Computed values

DFT (r2SCAN) predicts that CaMg2Ni2 (I4/mmm) has an Im ε_inter at ħω = 3 eV of 9.6 and an Im ε_inter at ħω = 5 eV of 1.9.